Computed values

formula; symmetry; functional; remark; result
tetragonal CoNiZnGa; #119; HSE12s; -; volume per atom 11.6 Å³/atom
MnP-type iridium monosilicide; -; DFT (r2SCAN); without LO-TO splitting; highest-frequency Γ mode without LO–TO splitting 440 cm⁻¹